Crystal  Symmetry  System  Method  net magnetic moment μ [μB per atom]
Fe6CoPt  P4/mmm  -  PW91  2.25
YMnCo  Imma  ε_biax = +2% in the (001) plane  DFT (PBEsol)  0.86